First-principles data

ωB97M-V//ωB97X-D3(BJ) predicts that the gas-phase ion-pair formation e⁻ + BCl(NMe2)2 → B(NMe2)2⁺ + Cl⁻ + e⁻ (remark: not checked against measurements) has a thermochemical threshold energy at 0 K of 6.55 eV.

CCSD(T)//ωB97X-D3(BJ) predicts that dissociative electron attachment to gas-phase Pt(CO)2(PH3) producing Pt(CO)(PH3)⁻ and CO (remark: not checked against measurements) has a thermochemical threshold energy at 0 K of 0.73 eV.

CCSD(T)//ωB97X-D3(BJ) gives the process MoCl5(g) + e⁻ → MoCl4(g) + Cl⁺(g) + 2e⁻ (remark: not checked against measurements; some of this molecule's thresholds have a large triples correction) a thermochemical threshold energy at 0 K of 14.75 eV.

r2SCAN-D4//ωB97X-D3(BJ) predicts that the gas-phase dissociative ionization e⁻ + In(O)Me → InO + CH3⁺ + 2 e⁻ (remark: not checked against measurements) has a thermochemical threshold energy at 0 K of 12.31 eV.

CCSD(T)//ωB97X-D3(BJ) gives the gas-phase electron–RuCl3Br collision process yielding the RuCl3⁺ fragment ion, a neutral Br atom and 2 free electrons (remark: not checked against measurements; some of this molecule's thresholds have a large triples correction; a ground state's spin is unsure) a thermochemical threshold energy at 0 K of 11.45 eV.

PBE0-D3(BJ)//ωB97X-D3(BJ) predicts that the gas-phase dissociative electron attachment e⁻ + Ti(CH2SiMe3)Cl3 → Ti(CH2SiMe3)Cl2 + Cl⁻ (remark: not checked against measurements) has a thermochemical threshold energy at 0 K of 0.66 eV.

B2GP-PLYP-D3(BJ)//ωB97X-D3(BJ) gives the gas-phase dissociative ionization e⁻ + GaMe2(hfac) → GaMe2 + hfac⁺ (rearranged) + 2 e⁻ (hfac: hexafluoroacetylacetonato) (remark: not checked against measurements) a thermochemical threshold energy at 0 K of 15.11 eV.

PBE0-D3(BJ)//ωB97X-D3(BJ) gives the gas-phase dissociative electron attachment e⁻ + AlMe2(NMe2) → AlMe2 + NMe2⁻ (remark: not checked against measurements) a thermochemical threshold energy at 0 K of 3.45 eV.

CCSD(T)//ωB97X-D3(BJ) predicts that dissociative electron attachment to gas-phase AlH3(C2H4) yielding H⁻ and AlH2(C2H4) (remark: not checked against measurements) has a thermochemical threshold energy at 0 K of 2.18 eV.

ωB97M-V//ωB97X-D3(BJ) predicts that dissociative electron attachment to gas-phase SiHFBr yielding SiFBr⁻ + H (remark: not checked against measurements) has a thermochemical threshold energy at 0 K of 0.90 eV.

ωB97M-V//ωB97X-D3(BJ) predicts that the gas-phase ion-pair formation e⁻ + InCl3(OMe2) → InCl3⁻ + Me2O⁺ + e⁻ (remark: not checked against measurements) has a thermochemical threshold energy at 0 K of 8.35 eV.

PBE0-D3(BJ)//ωB97X-D3(BJ) gives the gas-phase dissociative electron attachment e⁻ + HfCp2(NH2) → HfCp2 + NH2⁻ (remark: not checked against measurements; a ground state's spin is unsure) a thermochemical threshold energy at 0 K of 3.89 eV.

r2SCAN-D4//ωB97X-D3(BJ) predicts that the gas-phase dissociative ionization e⁻ + Mo(MeCp) → Mo⁺ + MeCp + 2 e⁻ (remark: not checked against measurements) has a thermochemical threshold energy at 0 K of 9.45 eV.

r2SCAN-D4//ωB97X-D3(BJ) gives the gas-phase dissociative ionization e⁻ + ZrCl3(NEtMe) → ZrCl2(NEtMe) + Cl⁺ + 2 e⁻ (remark: not checked against measurements) a thermochemical threshold energy at 0 K of 18.07 eV.

B2GP-PLYP-D3(BJ)//ωB97X-D3(BJ) predicts that the gas-phase dissociative ionization e⁻ + PMe2(NEt2) → PMe(NEt2) + CH3⁺ + 2 e⁻ (remark: not checked against measurements) has a thermochemical threshold energy at 0 K of 12.61 eV.

PBE0-D3(BJ)//ωB97X-D3(BJ) predicts that the gas-phase dissociative electron attachment e⁻ + ZrCl3(SMe) → ZrCl2(SMe)⁻ (rearranged) + Cl (remark: not checked against measurements; a ground state's spin is unsure) has a thermochemical threshold energy at 0 K of 3.60 eV.

PBE0-D3(BJ)//ωB97X-D3(BJ) predicts that the gas-phase electron–TaCl3 collision process yielding the TaCl2⁺ fragment ion, a neutral Cl atom and 2 free electrons (remark: not checked against measurements; a ground state's spin is unsure) has a thermochemical threshold energy at 0 K of 12.51 eV.

PBE0-D3(BJ)//ωB97X-D3(BJ) predicts that the gas-phase ion-pair dissociation e⁻ + InCl2(PH3) → InCl(PH3)⁺ + Cl⁻ + e⁻ (remark: not checked against measurements) has a thermochemical threshold energy at 0 K of 6.83 eV.

r2SCAN-D4//ωB97X-D3(BJ) predicts that the reaction S(OH)(g) + e⁻ → S⁺(g) + OH(g) + 2e⁻ (remark: not checked against measurements) has a thermochemical threshold energy at 0 K of 13.68 eV.

B2GP-PLYP-D3(BJ)//ωB97X-D3(BJ) gives the gas-phase ion-pair dissociation e⁻ + CF3Br → CF3⁺ + Br⁻ + e⁻ (remark: not checked against measurements) a thermochemical threshold energy at 0 K of 8.69 eV.

B2GP-PLYP-D3(BJ)//ωB97X-D3(BJ) predicts that the gas-phase dissociative electron attachment e⁻ + InMe2(OMe) → InMe(OMe)⁻ + CH3 (remark: not checked against measurements) has a thermochemical threshold energy at 0 K of 0.84 eV.

ωB97M-V//ωB97X-D3(BJ) predicts that the gas-phase dissociative ionization e⁻ + Co(EtCp)H → CoH⁺ + EtCp + 2 e⁻ (remark: not checked against measurements) has a thermochemical threshold energy at 0 K of 11.21 eV.

PBE0-D3(BJ)//ωB97X-D3(BJ) predicts that the gas-phase ion-pair formation e⁻ + AlH2(OH) → AlH2⁺ + OH⁻ + e⁻ (remark: not checked against measurements) has a thermochemical threshold energy at 0 K of 10.93 eV.

PBE0-D3(BJ)//ωB97X-D3(BJ) predicts that dissociative electron attachment to gas-phase HfH4 yielding HfH3⁻ + H (remark: not checked against measurements; a ground state's spin is unsure) has a thermochemical threshold energy at 0 K of 2.72 eV.

B2GP-PLYP-D3(BJ)//ωB97X-D3(BJ) gives the gas-phase dissociative electron attachment e⁻ + SiH2Et → SiHEt + H⁻ (remark: not checked against measurements) a thermochemical threshold energy at 0 K of 2.42 eV.

PBE0-D3(BJ)//ωB97X-D3(BJ) gives the gas-phase ion-pair formation e⁻ + WF5(OtBu) → WF4(OtBu)⁺ (as loosely held pieces) + F⁻ + e⁻ (remark: not checked against measurements) a thermochemical threshold energy at 0 K of 8.76 eV.

B2GP-PLYP-D3(BJ)//ωB97X-D3(BJ) gives the gas-phase ion-pair formation e⁻ + SnHMe3 → SnMe3⁺ + H⁻ + e⁻ (remark: not checked against measurements) a thermochemical threshold energy at 0 K of 8.94 eV.

r2SCAN-D4//ωB97X-D3(BJ) gives the gas-phase dissociative electron attachment e⁻ + Nb(NtBu)Br3 → NbBr3⁻ + NtBu (remark: not checked against measurements; the double hybrid and the other functionals disagree) a thermochemical threshold energy at 0 K of 3.39 eV.

CCSD(T)//ωB97X-D3(BJ) gives the ionizing electron–GaH(NH2)2 collision in the gas phase that yields the GaH(NH2) cation, a neutral NH2 fragment and 2 free electrons (remark: not checked against measurements) a thermochemical threshold energy at 0 K of 10.75 eV.

ωB97M-V//ωB97X-D3(BJ) predicts that the gas-phase ion-pair process e⁻ + GaCl(NH2)2 → GaCl(NH2)⁺ + NH2⁻ + e⁻ (remark: not checked against measurements) has a thermochemical threshold energy at 0 K of 10.51 eV.

ωB97M-V//ωB97X-D3(BJ) gives dissociative electron attachment to gas-phase RuOI yielding I⁻ and RuO (remark: not checked against measurements; a ground state's spin is unsure) a thermochemical threshold energy at 0 K of -0.47 eV.

ωB97M-V//ωB97X-D3(BJ) predicts that the gas-phase dissociative ionization e⁻ + GaCl2(dmp) → GaCl2⁺ + dmp + 2 e⁻ (dmp: 3-dimethylaminopropyl) (remark: not checked against measurements) has a thermochemical threshold energy at 0 K of 12.30 eV.